compound & symmetry & method & result \\
\hline
Ca2Ru2O7 & Fd-3m & r²SCAN+U & calculated E$_g$ 0.2 eV \\
Mn$_5$Ge$_3$B & P6$_3$/mcm & r2SCAN & total magnetic moment per atom 1.5 μ_B/atom \\
Zr5TiMo12O47Se & P1 & r²SCAN+rVV10 & E$_{form}$ -2.5 eV/atom \\
Ta$_3$AlN & Cmcm & r2SCAN & cell volume per atom 14 A^3/atom \\